* non-crystalline In–Ga–Zn oxide with [In]:[Ga]:[Zn] = 5:1:3, Zn atom (neighbours O at 1.93, 2.01, 2.09 and 2.17 Å; nearest metal Zn at 2.92 Å; 2.03 Å from the defect) at an O vacancy (charge +2; the missing O was bonded to 1 In, 1 Ga and 2 Zn; nearest metals Zn at 2.0 Å, Zn at 2.3 Å, In at 2.6 Å, Ga at 2.9 Å and Ga at 3.2 Å): LAK on r2SCAN geometries (remark: such values missed their lab check; a learned potential made the glass; includes a lasting rearrangement of the glass) C_Q (e²qQ/h) of ⁶⁷Zn 49.4 MHz, quadrupolar asymmetry 0.43
* N-Ga3 dangling bond near the polar GaN/Si3N4 interfaces, 0.8 Å into the GaN from interface 2, the N face, (000-1), of GaN against Si3N4, total charge 0, reaction: N-H + H′2 → N-H′ + HH′: r2SCAN meta-GGA (remark: one path at one site in one model; more than one step, with one saddle converged; not checked against measurements) transition-state energy relative to the isolated neutral passivated site and gas-phase H2 1.89 eV
* isolated system of two neutral silver atoms, lowest electronic state found, relative to the separate atoms: scalar-relativistic r2SCAN (remark: not checked against measurements) V(r = 0.35 Å) 8611.0 eV, V(r = 0.4 Å) 5916.5 eV, V(r = 0.45 Å) 4253.4 eV, V(r = 0.5 Å) 3155.2 eV, V(r = 0.6 Å) 1800.9 eV, V(r = 0.7 Å) 1026.3 eV
* CHCHCH adsorbed on Mo(110): rev-vdW-DF2 closest C(ads)–Mo(surf) contact 2.18 Å, carbon–hydrogen bond length in the adsorbate 1.10 Å, length of the longest C-C bond within the adsorbed species 1.52 Å
* alpha-germanium, point defect V(Ge), net spin 1 μB at charge -3 and 0 μB at charge -4: HSE06 + one-dimensional multiphonon theory (remark: depends on where the coupling is taken; such values missed their lab check badly, and real capture can be far faster) σ_n (direct multiphonon, 300 K, q = -3) 5.6e-18 cm², σ_n (direct multiphonon, 150 K, q = -3) 1.8e-18 cm², σ_n (direct multiphonon, 450 K, q = -3) 8.7e-18 cm², electron trapping coefficient at 300 K via direct multiphonon emission, trap charge state -3 prior to capture 1.4e-10 cm³/s, activation energy of the electron capture cross-section near 300 K, charge state -3 0.03 eV
* amorphous SiO2 surface bearing 4.1 OH groups per nm², benzoic acid adsorbed, 1.45 nm² cell: r2SCAN+rVV10 (remark: one patch of a glass that a learned potential made; the slab has a lower form) shortest distance from the molecule's O to the surface's H 1.66 Å, shortest distance from the molecule's H to the surface's O 1.86 Å, Bader charge of the adsorbate 0.05 e
* an O vacancy holding one H in amorphous In-Ga-Zn oxide (In:Ga:Zn = 1:4:1), charge -1, with H bonded to Zn at 1.72 Å, Ga at 1.82 Å, and 2.52 Å from the nearest O: r2SCAN meta-GGA (remark: a learned potential made the glass; this method's wavenumbers just missed their lab check) highest harmonic vibrational frequency of H 1294 cm⁻¹, Bader charge of H -0.47 e
* molybdenum monophosphide (MoP) (space group No. 187), vacancy-assisted copper migration, on P's site, paired with a vacancy of P: RPBE on r2SCAN geometries (remark: not checked against measurements; activation energies built on it missed their lab check) migration energy in the (001) plane 1.79 eV, upper bound on the 3D migration barrier 4.01 eV, E_saddle,max (solute hops) − E_min (solute–vacancy pair) 1.11 eV
* gas-phase reaction ZnMe(OMe) → ZnHMe + HCHO: transition-state theory on r2SCAN-D4//PBE0-D3(BJ) (remark: not checked against measurements) base-10 logarithm of the high-pressure limiting rate constant (in s⁻¹) at 200 °C -3.3, base-10 logarithm of the high-pressure limiting rate constant (in s⁻¹) at 300 °C -0.4, base-10 logarithm of the high-pressure limiting rate constant (in s⁻¹) at 400 °C 1.6
* isolated system of one neutral krypton atom and one neutral tantalum atom, lowest electronic state found, the interaction energy over the bare nuclei's repulsion: scalar-relativistic r2SCAN (remark: not checked against measurements; lacks spin-orbit coupling, which matters here) screening function at an interatomic distance of 1.1 Å 0.00415, screening function at an interatomic distance of 1.2 Å 0.00300, screening function at an interatomic distance of 1.3 Å 0.00218, screening function at an interatomic distance of 1.4 Å 0.00159, screening function at an interatomic distance of 1.5 Å 0.00116, screening function at an interatomic distance of 1.6 Å 0.000838
* gaseous CHF2CN, name: difluoroacetonitrile: B2GP-PLYP-D3(BJ)//ωB97X-D3(BJ) (remark: not checked against measurements; the ion is at best metastable; a dipole-bound anion wouldn't show in this basis) adiabatic electron affinity (anion strongly elongated) -0.18 eV
* clean TiN(100), tricarbonyl(cycloheptatriene)molybdenum adsorbed on a full inhibitor layer of butanal (bound by butanal → C4H7O* + ½ H2; 5.6 per nm²), 1.78 nm² cell, gas at 10 Pa: transition-state theory on rev-vdW-DF2//r2SCAN+rVV10 (remark: not checked against measurements; its electronic state is in doubt; with estimated vibrations) log₁₀ of the equilibrium fractional surface coverage of the undissociated molecule at 250 °C, reactions excluded -9.8
* RhCl(CO)2(ads) → RhCl(CO)(ads) + CO(ads) on B-covered Rh(111), initial B coverage 23.8 atoms nm⁻², 1.01 nm² cell: rev-vdW-DF2 (remark: this method missed its lab check on clean surfaces' barriers; the surface itself rearranges; an adsorbed state may be short-lived; it may split as it lands; the layer has a lower arrangement that the search missed; the barrier may be too high, as the path starts above the reactants' lowest state; the layer rearranges into a lower form than its reference) activation energy from the adsorbed reactant 0.81 eV
* Ru(0001) surface with a 1/4 ML p(2×2) oxygen adlayer in hcp hollow sites, Mo atom (in C6H6Mo; bonded to 6 C, and to O and 3 Ru of the surface) of reacted Mo(C6H6)2 (split into C6H6Mo (on O and Ru) and C6H6 (with no bond to the surface)), coverage 0.99 per nm²: RPBE ΔSCF on r2SCAN+rVV10 geometries (remark: its lab check passed, but had no case like this; its calibration, in a metal, may not carry over; other products may be lower; less sure for a transition metal in a compound) Fermi-referenced Mo 3d5/2 XPS binding energy calibrated to a single measured peak 228.00 eV
* gas-phase reaction GeH3(NHMe) → GeH4 + HN=CH2: ωB97M(2)//PBE0-D3(BJ) (remark: not checked against measurements) molar enthalpy of reaction, Δ_rH_m, at 298 K 101.1 kJ mol⁻¹
* Nb5Ge3 (space group No. 140), r2SCAN structure: LAK ballistic-limit conductance per cross-sectional area, current crossing the (001) plane 0.267 ×10¹⁵ S/m², ballistic-limit conductance per cross-sectional area, current crossing the (100) plane 0.331 ×10¹⁵ S/m², ballistic-limit conductance per cross-sectional area, current crossing the (110) plane 0.342 ×10¹⁵ S/m², ballistic-limit conductance per cross-sectional area, current crossing the (101) plane 0.298 ×10¹⁵ S/m², ballistic-limit conductance per cross-sectional area, current crossing the (111) plane 0.311 ×10¹⁵ S/m²
* bare rutile TiO2(110), reaction SiMe3(NMe2) → SiMe3* + NMe2* (dissociative adsorption), 1.15 nm² cell: r2SCAN+rVV10 (remark: sensitive to the slab's thickness) transition-state interatomic distance of the Si–O bond made in the reaction 2.08 Å, transition-state interatomic distance of the N–Ti bond made in the reaction 2.18 Å, transition-state interatomic distance of the Si–N bond broken in the reaction 2.06 Å, lower limit of the transition-state imaginary frequency 130 cm⁻¹
* elemental silicon-I, nearest-neighbor V(Si)–Zn(Si) pair, charge -1, spin 1/2, about Cs symmetry, nucleus: Zn with 6 Si at 2.72 to 2.78 Å, part of the defect, 2.78 Å from the atom with the most spin: r2SCAN on HSE06 geometries (remark: the isotropic part lacks core polarization) isotropic hyperfine coupling constant of ⁶⁷Zn -44.6 MHz, Zn-67 anisotropic HFCC A_dip (A∥ = A_iso + 2A_dip) 1.81 MHz
* interstitially dissolved N at the (103)[010] symmetric tilt boundary in C11b WSi2, one solute atom per 1.00 nm²: RPBE (remark: not checked against measurements) change in ideal work of separation per segregant atom, Rice-Wang thermodynamic model, segregant at its most favourable site on either fracture surface (negative if embrittling) -2.83 eV
* tetragonal (P42/nmc) HfO2 with La on 6.25% of the cation sites and Ta on 6.25% of the cation sites, clamped to the polar phase's (001) plane at -2% biaxial strain, in its own lowest orientation, one quasi-random Hf28La2Ta2O64 cell: r2SCAN+rVV10 (remark: the tetragonal cell is distorted, and is tetragonal only on average) average QTAIM atomic charge of La 2.16 e, average QTAIM atomic charge of Hf 2.73 e, average QTAIM atomic charge of Ta 3.00 e, average QTAIM atomic charge of O -1.35 e
* monoclinic ZrO2 (space group P21/c), interstitial O, charge +2, C1 symmetry, local vibrational mode: the only one: r2SCAN meta-GGA (remark: its lab check passed, but had no case like this; may lie within the host's longitudinal optical band) harmonic frequency ω 840 cm⁻¹, ω_harm (¹⁶O→¹⁸O at defect O) 817 cm⁻¹
* isolated Mo adatom on Ti(0001) under 1.5% biaxial tensile strain: DFT (PBEsol) (remark: functionals disagree on its spin) energy change upon incorporation by exchange with a surface atom -0.961 eV
* gas-phase dissociation iPrCpH → C7H9 (SMILES C[CH]C1=CC=CC1) + CH3, parent molecule: 1-isopropylcyclopentadiene: ωB97M-V//ωB97X-D3(BJ) (remark: not checked against measurements) BDE(0 K) 2.89 eV
* N at the coincidence interface of Rh(111) with N-terminated wurtzite AlN(000-1), one solute atom per 0.75 nm², matched at 4:3 surface cells, rotated by 30°, AlN strained by -0.1% and -0.1%: r2SCAN meta-GGA (remark: not checked against measurements; an idealized interface, with no sites tried inside the AlN) impurity segregation energy at the preferred site with respect to an interstitial position in bulk Rh (negative = exothermic) -0.63 eV
* gas-phase electron-impact dissociative ionization PtI4 + e⁻ → I⁺ + PtI3 + 2e⁻: PBE0-D3(BJ)//ωB97X-D3(BJ) (remark: not checked against measurements; includes a large, rough spin-orbit shift) minimum energy thermochemically required for the reaction at 0 K 11.61 eV
* interstitial Si in amorphous WN, relaxed from the largest voids, mean over sites: r2SCAN meta-GGA (remark: a learned potential made the glass) Bader charge of Si at rest 1.92 e, atoms-in-molecules (AIM) volume of Si at its stable site 7.8 Å3, magnetic moment of Si at rest 0.0 Bohr magnetons, minimum interatomic distance to Si at its resting site 1.76 Å
* amorphous In-Ga-Zn oxide (In:Ga:Zn = 2:1:1), O atom (bonded to 2 In, 1 Ga and 1 Zn; 3.19 Å from the defect) at an O vacancy holding one H (charge +1; as H on metal; the missing O was bonded to 1 In, 1 Ga and 2 Zn; nearest metals In at 1.9 Å, Zn at 2.0 Å, Zn at 2.1 Å, Ga at 2.2 Å and Ga at 3.6 Å): r2SCAN meta-GGA (remark: such values missed their lab check; a learned potential made the glass; the sign means little, as η is near 1) ¹⁷O C_Q 1.15 MHz, quadrupolar asymmetry 0.90
* oxygen vacancy in an O-rich Ru(0001)/a-SiO2/Ru(0001) stack (1.1 additional O per nm²), 3.8 Å from the electrode's outer plane at interface 1, in the amorphous SiO2, at a site bonded to 2 Si, 10.5×10¹³ per cm²: HSE06 hybrid DFT (remark: one site in one model; run without spin; not checked against measurements) defect formation energy, E_F set by the metal electrode, μ from the total energy of the O2 molecule 5.63 eV, O scavenging energy with the electrode interior taking up this site's O interstitially (negative = energy gain) 6.79 eV, segregation energy of this site's O to the nearer interface (negative = segregation favored) 2.49 eV
* amorphous InGaZnO4, O atom (bonded to 1 In and 3 Ga; to 1 In and 2 Ga without the defect; 3.41 Å from the defect) at an O vacancy (charge 0; the missing O was bonded to 1 In, 1 Ga and 2 Zn; nearest metals In at 1.7 Å, Ga at 1.7 Å, Zn at 2.4 Å, Zn at 2.8 Å and In at 3.6 Å): r2SCAN meta-GGA (remark: not checked against measurements; a learned potential made the glass; with the core hole its sign may differ) initial-state oxygen 1s core-electron binding energy minus its mean value in the film without defects -0.12 eV, initial-state ΔBE(O 1s) vs. the same atom without the defect 0.04 eV
* yttrium aluminum garnet (Y3Al5O12), point defect Cl(O): HSE06 hybrid DFT (remark: a lower state may be missing; the carriers may be the host's own; a charge may not be stable; a further charge may be stable; this method missed its lab check) lowest stable charge state -1 e
* gas-phase dissociative electron attachment e⁻ + SnEt → Sn + C2H5⁻: r2SCAN-D4//ωB97X-D3(BJ) (remark: not checked against measurements; an atom's spin-orbit lowering may be too small) minimum energy thermochemically required for the reaction at 0 K 2.31 eV
* gaseous SnCl4(NMe3), name: tetrachloro(trimethylamine)tin: ωB97M-V without VV10//ωB97X-D3(BJ) (remark: not checked against measurements) average static electronic dipole polarizability 20.8 Å3